Simulation summary

At the HSE06 + one-dimensional multiphonon theory level, Sr on Hf's site in monoclinic HfO2 (space group P21/c) (net spin 2 μB at charge +2 and 1 μB at charge +1, in a metastable form at charge +1) (remark: the host also self-traps holes; such values missed their lab check badly, and real capture can be far faster) shows a direct NMP hole capture cross section, 300 K, charge state +1 of 1.2e-18 cm², a direct NMP hole capture cross section, 150 K, charge state +1 of 3.5e-20 cm², a direct NMP hole capture cross section, 450 K, charge state +1 of 7.1e-18 cm², a nonradiative hole capture coefficient at room temperature, direct multiphonon emission, for a centre initially in charge state +1 of 8.1e-12 cm³/s and an activation energy of the hole capture cross section near 300 K for charge state +1 of 0.12 eV. According to HSE06 + one-dimensional multiphonon theory, a complex of a substitutional Sn impurity at the Ga site and the Ga vacancy in wurtzite GaN (net spin 3 μB at charge +1 and 2 μB at charge 0) (remark: the spin is unsure; from an extrapolated curve; depends on where the coupling is taken; such values missed their lab check badly, and real capture can be far faster) has a direct NMP hole capture cross section, 300 K, charge state 0 of 3.3e-15 cm², a direct NMP hole capture cross section, 150 K, charge state 0 of 3.6e-15 cm², a direct NMP hole capture cross section, 450 K, charge state 0 of 3.2e-15 cm², a nonradiative hole capture coefficient at room temperature, direct multiphonon emission, for a centre initially in charge state 0 of 3.3e-08 cm³/s and an activation energy of the hole capture cross section near 300 K for charge state 0 of 0.00 eV.